According to HSE06 on r2SCAN geometries, an O atom (bonded to 3 Zn; to 1 In and 3 Zn without the defect; 2.67 Å from the defect) at interstitial H (charge +1; as a hydroxyl; nearest metals Zn at 2.4 Å, Zn at 2.4 Å, Zn at 2.5 Å, Zn at 2.6 Å and Zn at 2.7 Å) in amorphous In-Zn mixed oxide with a molar In-to-Zn ratio of 1:5 (remark: such values missed their lab check; a learned potential made the glass; includes a lasting rearrangement of the glass) has a ¹⁷O quadrupole coupling C_Q (eQV_zz/h) of 4.66 MHz.
According to DD-PBE0 on HSE06 geometries, a vacancy of O next to a vacancy of O in InGaZnO4 (space group P2/m) (Ga and Zn ordered in rows, charge +1, spin 1/2, on the O site with 3 In and 1 Zn at a mean 2.12 Å and the O site with 3 In and 1 Zn at a mean 2.12 Å, about C2h symmetry, nucleus: In with 5 O at 2.12 to 2.20 Å, with the most spin, mean of 2 alike) (remark: this charge is never the stable one) has an indium-115 quadrupole coupling constant eQV_zz/h of 154 MHz and a spin density integrated over the atom's Voronoi cell of 0.136 electrons.
According to ωB97X-D3(BJ), the gas-phase ligand exchange Ir(Me-amd)(CO)2 + Zn(C2H5)2 → Ir(C2H5)(CO)2 + Zn(Me-amd)(C2H5) (Me-amd: N,N'-dimethylacetamidinate) has a S(TS) − S(reactants) at 298 K and 1 bar, singlet path, reactants at infinite separation of -199.7 J/(mol K) and a ZPE(TS) − ZPE(reactants), singlet path, reactants at infinite separation of 1.7 kJ mol⁻¹.
At the PBE0-D3(BJ) on r2SCAN+rVV10 geometries level, the reaction Si-O + HCl → Si-Cl + H-O of one molecule with one Si-O bond in amorphous Si₄₀O₇₀ cell representing SiOₓ at x = 1.75 (one representative site, d(Si–O) = 1.63 Å, ∠Si–O–Si = 137°, attacked Si bound to 4 O, leaving O to 2 Si) (remark: not checked against measurements; the glass is a bond-switching model) shows a pre-reactive complex energy relative to the separated reactants (free molecule and empty glass) of -0.23 eV.